{"formula": "bare RuAl(110)", "case": "surface Ru atom (bonded to H, 6 Al and 4 Ru; 0.1 Å above the adsorbate-free surface's top heavy atom; one of 2 alike) beside adsorbed atomic H, coverage 1.00 per nm²", "xc": "r²SCAN+rVV10", "bond length d(Ru-H) [angstrom]": 1.80, "d_min(Ru–Al) [angstrom]": 2.58, "largest bond length d(Ru–Al) [angstrom]": 2.61, "Ru-Ru bond length (min) [angstrom]": 2.94, "longest Ru–Ru bond length [angstrom]": 3.01}
{"formula": "clean Ru(0001)", "case": "surface Ru atom (bonded to H and 9 Ru; level with the adsorbate-free surface's top heavy atom; one of 4 alike) beside reacted H2S (split into S (on Ru) and 2 × H (on Ru)), adsorbed at a surface density of 0.99 × 10¹⁴ per cm²", "xc": "r²SCAN+rVV10", "remark": "other products may be lower", "bond length d(Ru-H) [angstrom]": 1.91, "Ru-Ru bond length (min) [angstrom]": 2.58, "longest Ru–Ru bond length [angstrom]": 2.72}